MgAg7Zn4 (P-1, #2) / RPBE (remark: +0.10 eV on another face) / energy of oxygen adsorption with the revised Perdew–Burke–Ernzerhof (RPBE) functional 0.64 eV
Cs2Ba2(CO3)3 (I213, #199) / HSE / theoretical energy gap 6.25 eV
Ba2SnTe3 (010) (Pnma, #62) / r²SCAN+rVV10 (remark: perhaps lowered by a distortion) / surface energy γ 0.34 J m-2
Ni5IrIn3Pb3 (100) (Pmm2, #25) / BEEF-vdW, on RPBE's structures / BEEF-vdW hydrogen adsorption energy E_ads -0.51 eV / BEEF-vdW sulfur adsorption energy E_ads -1.52 eV / hydrogen adsorption energy minus sulfur adsorption energy with the BEEF-vdW functional 1.02 eV
Na2SnSe3 (P21/c) / HSE / magnetic moment per atom 0.00 μB/atom
YTa3O9 (P21, #4) / r²SCAN / atomic volume 12.4 Å³ per atom
KY2CuS4 (Cmcm, #63) / r²SCAN+rVV10 / density ρ 3.79 g/cm3 / signed distance to the hull of all other phases (positive above) -23 meV/atom / E_coh 5.19 eV atom⁻¹
La2NF (R-3m, #166) / r²SCAN / magnetic moment per atom 0.00 μB/atom
MgV11Ga8C4 (C2, #5), spin polarisation off / r²SCAN / density ρ 6.74 g/cm3 / E_coh 4.81 eV atom⁻¹ / DOS(EF) 0.536 per eV per atom
GeSb2Se4 (R-3m, #166) / r²SCAN+rVV10 / density ρ 5.85 g/cm3 / E_coh 3.17 eV atom⁻¹
Ba2LaTaO6 (C2/m, #12) / r²SCAN / total (electronic + ionic) dielectric constant ε0 for screening of a point charge 38.0
AgAs2 (C2/c) / r²SCAN / density ρ 6.54 g/cm3 / E_coh 2.83 eV atom⁻¹ / DOS(EF) 0.32 per eV per atom
Mn3WO6 (R3, #146) / r²SCAN / bulk elastic modulus 143 GPa
Fe2Co3Ge (001) (Immm, #71), slab: large / BEEF-vdW, on RPBE's structures / BEEF-vdW oxygen adsorption energy E_ads -0.15 eV
AgGaTeS (Cc, #9) / r²SCAN with spin-orbit coupling / VBM spin splitting (r2SCAN) 22 meV / r²SCAN linear spin-splitting constant α_VBM 0.56 eV Å / relative weight of the Rashba component in the r2SCAN valence-band-edge spin texture 34 % / r²SCAN VB-edge uniaxial spin fraction 66 % / r²SCAN-calculated overall uniaxial share of spin polarisation at the valence band edge 66 %
Bi3SbTe6 (P21/m, #11) / HSE / atomic volume 36.5 Å³ per atom
chalcopyrite AgGaTe2 / HSE / theoretical minimum direct band gap 1.25 eV / theoretical band gap with SOC 1.02 eV; vs measured: band gap 1.31 eV (chalcopyrite, 300 K, direct), band gap 1.32 eV (chalcopyrite, direct)
3C-SiC / the study of doping limits (r²SCAN, against HSE06's band edges) / lowest Fermi level attainable by p-type doping, referenced to the VBM -0.60 eV / n-type doping limit (E_CBM − EF) -2.34 eV
Ti3SnO8 (Immm, #71) / r²SCAN+U / atomic volume 10.9 Å³ per atom
KTmHgS3 (Cmcm, #63) / r²SCAN+rVV10 (remark: 4f moments left out) / magnetic moment per atom 0.00 μB/atom
PbCu2SiS4 (P3221) / GGA-PBEsol / bulk elastic modulus 66 GPa
CoMnO3 (R-3, #148) / r²SCAN+U / atomic volume 9.7 Å³ per atom
La6As5Se (C2/m), (10-1) surface / r²SCAN / work function 3.08 eV
Mg2CdTeSe2 (P3m1) / r²SCAN+rVV10 / theoretical energy gap 1.59 eV